r²SCAN+rVV10 run on O-terminated TiN(111) with 1 ML O on the sites of the next N layer and H on 1/3 of the O atoms, reaction O-H* + MoO2Br2 → O-MoO2Br* + HBr, 0.93 nm² cell (remark: not checked against measurements; a structure isn't fully relaxed) finished: ΔE, separated reactants → adsorbed products = -0.32 eV, ΔE_rxn (separated reactants → separated products) = -0.26 eV, byproduct desorption energy, E_des = 0.06 eV
hybrid DFT (HSE06) run on α-Al2O3 [R-3c], N on O's site next to interstitial H, charge +1, spin 1/2, about C1 symmetry, nucleus: Al with 5 O at 1.82 to 2.01 Å and 1 N at 2.18 Å, 2.18 Å from the atom with the most spin (remark: the isotropic part lacks core polarization) finished: smallest-magnitude principal component of A(²⁷Al) = -12.7 MHz, intermediate-magnitude principal value of the ²⁷Al hyperfine tensor = -18.8 MHz, ²⁷Al principal hyperfine constant Aii (largest in magnitude) = -19.0 MHz
scalar-relativistic LDA run on two-atom system of uncharged Mg and Ge in free space, lowest electronic state found, classical scattering by the repulsive part of the potential, by centre-of-mass energy (remark: not checked against measurements) finished: diffusion cross section at 100 eV = 2.99 Å², diffusion cross section at 300 eV = 1.75 Å², diffusion cross section at 1000 eV = 0.858 Å², diffusion cross section at 3000 eV = 0.393 Å²
ωB97M-V/C-PCM//B3LYP-D4 run on combined attack by HF(aq) and H3O⁺(aq) on the SiON model cluster Si(OSiH3)2(NH2)-OSiH3 with rupture of the Si–O bond, 3 further explicit waters, etchant at 1 mol/L, its parts already together, associative path (remark: this method missed its lab check; the change with temperature is unreliable; probably overstates the barrier, as another protonated group would leave first) finished: base-10 logarithm of the per-bond Eyring rate in s⁻¹ at 80 °C and a pre-associated etchant concentration of 1 mol L⁻¹ = 7.7
DFT (LDA) run on orthorhombic antipolar Hf0.5Zr0.5O2 (space group No. 61, Pbca) containing scandium on 6.25% of its cation sites and charge-balancing oxygen vacancies on 1.56% of its O sites, clamped to the polar phase's (111) plane at -1% biaxial strain, in its own lowest orientation, one quasi-random Hf15Zr15Sc2O63 cell (remark: not checked against measurements) finished: film energy relative to the polar orthorhombic phase (Pca2_1) film = -14.8 meV per formula unit
binary-encounter-Bethe (BEB) theory on Hartree-Fock orbitals with an ωB97M-V threshold run on gaseous SiCl(OH)2, name: chlorodihydroxosilicon (remark: not checked against measurements) finished: σ_max (total electron-impact ionization) = 9.03 Å², electron energy at the ionization cross section maximum = 80 eV
DFT (r2SCAN) run on rock salt Al0.75Sc0.25N with Ga on 33.3% of the cation sites, stress-free, one quasi-random Al20Ga16Sc12N48 cell (remark: the same calculation in r2SCAN+rVV10 missed its lab check) finished: relative energy (wurtzite phase = 0) = 364.5 meV per formula unit
rev-vdW-DF2 run on V6Si5 [Ibam] finished: ω_max (no LO–TO splitting) = 500 cm^-1, zero-point vibrational energy = 0.052 eV atom⁻¹, molar vibrational entropy at 298 K (per mole of formula units) = 236.6 J/(mol K)